Calculated properties

an Rh atom added to borophosphosilicate glass (3 B : 2 P : 14 Si) (charge +1, Fermi level at mid-gap, mean over cells' lowest sites) was studied in DD-PBE0 on r2SCAN geometries (remark: not checked against measurements; the glass is a bond-switching model), where its solution energy (against a free Rh atom) equals -2.74 eV.

An O atom (bonded to 2 Ga and 1 Zn; 3.90 Å from the defect) at an O vacancy (charge 0; the missing O was bonded to 3 In; nearest metals In at 1.7 Å, In at 2.0 Å, In at 2.3 Å, Ga at 3.0 Å and Ga at 3.5 Å) in amorphous In-Ga-Zn oxide (In:Ga:Zn = 3:2:1) was studied in r2SCAN (remark: not checked against measurements; a learned potential made the glass; with the core hole its sign may differ), where its initial-state O 1s binding-energy shift (relative to its element's mean in the defect-free film) equals 0.00 eV and its initial-state O 1s binding-energy shift (relative to the same atom without the defect) equals 0.03 eV.

interstitial O near the interface of amorphous Al2O3 on amorphous SiO2 (3.4 Å into the amorphous Al2O3 from interface 1, bonded to 1 O + 1 Si at charge +1, bonded to 2 Si at charge -2) was studied in r2SCAN (remark: one site in one model; includes a wider rearrangement of the stack; the defect moves or rebonds away from this site; not converged with the cell's size; an unsure charge correction; the same calculation in HSE06 missed its lab check), where its transition level above valence band of amorphous Al2O3 (0/-2) equals 0.57 eV.

Within LC-ωPBE-D3(BJ)/SMD//B3LYP-D4, the oxidative attack of HO₂⁻ on the Si–Si bond of the SiH₂(SiH₃)–SiH₃ cluster model of Si in water (1 further explicit water, etchant at 1 mol/L, an alternative to the lowest path found, multistep oxidation) (remark: this method missed its lab check; with so few waters the barrier may be far off) is found to have a Gibbs energy barrier at 25 °C (largest rise from the reactants or any minimum reached first) of 75.3 kJ/mol.

The band of the Hf-O stretch of O bonded to Hf and two Zr (mixed with the skeletal bend at Zr bonded to seven O; one mode per cell) at the reacting site after the step HfCl4 → HfCl3* + Cl* on clean (1̄11) surface of ZrO₂ in the monoclinic phase (1.3 nm² cell) was studied in PBEsol (remark: the product may have lower forms), where its mean length of the stretching bonds equals 1.972 Å.

Mo((CH₃)₃CN)2Cl₂(ads) → Mo((CH₃)₃CN)2Cl(ads) + Cl(ads) on the Mo(110) surface precovered with 24.0 B atoms per nm² (1.75 nm² cell) was studied in RPBE//rev-vdW-DF2 (remark: an adsorbed state may be short-lived; the barrier may be far too high, as the path may not begin at the reactant's lowest pose; the search may have missed a lower arrangement of the layer; no saddle was found on the path), where its energy of the proposed path's top above the adsorbed reactant equals 0.59 eV.

Within r2SCAN+rVV10, the reaction Si* + F* + iPrOH(g) → Si(OiPr)* + HF(g) at a top Si atom (originally bonded to 3 N and 1 F) on F/NH-terminated β-Si₃N₄(0001) (6.0 F/nm², 6.0 NH/nm²) (1.50 nm² cell) (remark: not checked against measurements) is found to have a reaction energy of the ligand's uptake of 0.26 eV.

A Ga atom (bonded to 4 O; 1.78 Å from the defect) at an O vacancy with one H 3.4 Å away (charge +1; as H on metal; the missing O was bonded to 1 In and 3 Ga; the metals nearest to the vacant site are Ga at 1.8 Å, Ga at 2.0 Å, Ga at 2.2 Å, In at 2.7 Å and Ga at 3.3 Å) in a-InGaO (In:Ga = 1:2) was studied in r2SCAN (remark: not checked against measurements; a learned potential made the glass; without the cell's charged background, about 0.2 eV higher per unit of positive charge; with the core hole its sign may differ), where its initial-state Ga 1s binding-energy shift (relative to its element's mean in the defect-free film) equals -0.13 eV and its initial-state Ga 1s binding-energy shift (relative to the same atom without the defect) equals 0.20 eV.

Within HSE06-D3(BJ) on r2SCAN+rVV10 geometries, a bilayer of α-In2Se3-type Al2Se3 (fourfold side up) on α-In2Se3-type Al2Se3 (fourfold side down) in AbBcA AbCcA stacking (sites lettered from the bottom, anions in capitals) (remark: not checked against measurements; sensitive to the layer spacing, which this method didn't relax) is found to have an energy relative to AbBcA BcAaB stacking of 112.57 meV per unit cell.

Within optB88-vdW//rev-vdW-DF2, HCOOH(ads) → HCOO(ads) + H(ads) on acetylacetonate-covered Rh(111) (1.9 ligands/nm²) (1.57 nm² cell, acac: acetylacetonate) (remark: the same calculation in rev-vdW-DF2 missed its lab check on clean surfaces' barriers; the clean surface's value is doubtful; the clean surface's cell may differ in width) is found to have an energy of the transition state less that on the clean surface, both relative to the gas of -0.24 eV.

The reaction Ga* + 3 F* + 2 Zn(C2H5)2(g) → Ga vacancy + GaF(C2H5)2(g) + 2 ZnF(C2H5)(g) at a top Ga atom (originally bonded to 6 F) on GaF3(01-12) at its sixfold site (2.01 nm² cell) was studied in r2SCAN+rVV10 (remark: this method missed its lab check on which materials etch), where its overall reaction energy per atom removed equals 3.78 eV.

Within r2SCAN, a Zn atom (neighbours O at 1.97, 2.02 and 2.12 Å; H at 1.61 Å; nearest metal Ga at 2.86 Å; 1.61 Å from the defect) at an O vacancy holding two H (charge 0; as two H on metals; the missing O was bonded to 1 Ga and 3 Zn; nearest metals Zn at 1.7 Å, Zn at 2.0 Å, Ga at 2.3 Å, Zn at 2.9 Å and Ga at 3.2 Å) in amorphous In-Ga-Zn oxide (In:Ga:Zn = 1:3:2) (remark: not checked against measurements; a learned potential made the glass; with the core hole its sign may differ) is found to have an initial-state Zn 1s binding-energy shift (relative to its element's mean in the defect-free film) of 1.09 eV and an initial-state Zn 1s binding-energy shift (relative to the same atom without the defect) of 0.43 eV.

The Mn(Ga)–V(N) pair in GaN (charge +2, spin 3/2, about Cs symmetry) was studied in DD-PBE0 on HSE06 geometries (remark: may be spin-contaminated), where its net spin on all the Ga atoms equals -0.38 electrons, its net spin on all the Mn atoms equals 3.63 electrons and its net spin on all the N atoms equals -0.25 electrons.

The reaction SiHCl3(g) → SiCl3* + H* (dissociative adsorption) at facing atoms of two dimer rows (bare Si and bare Si) on clean Si(001)-2×1 (2.36 nm² cell) was studied in transition-state theory on r2SCAN+rVV10 (remark: this method missed its lab check on barriers; a bare dimer is flat rather than buckled in some state; a spin crossing wasn't calculated), where its log10 of the rate constant of crossing the barrier in s⁻¹ (from the adsorbed state, 800 °C) equals 8.9 and its log10 of the rate constant of crossing the barrier in s⁻¹ (from the adsorbed state, 1000 °C) equals 9.5.

Within r2SCAN, Mo occupying an Al site at the coincidence-site-lattice Σ3 (112)[11̄0] symmetric tilt boundary in L1_2 Al₃Sc (substituting for Al 2.8 Å from the boundary plane, one solute atom per 1.64 nm²) (remark: not checked against measurements) is found to have a segregation energy from a substitutional site in bulk Al3Sc (negative if bound) of -0.14 eV.

Within RPBE//rev-vdW-DF2, the reaction Ir(cod)Cp(g) + 67/2 H2O2(g) → Ir(s) + 12 CO2(g) + CO(g) + 42 H2O(g) (cod: 1,5-cyclooctadiene) (remark: this method missed its lab check, putting depositions too far uphill) is found to have an electronic reaction energy of -106.21 eV, a reaction free energy with each gas at 1 bar (200 °C) of -120.55 eV, a reaction free energy with each gas at 1 bar (300 °C) of -123.38 eV and a reaction free energy with each gas at 1 bar (400 °C) of -126.13 eV.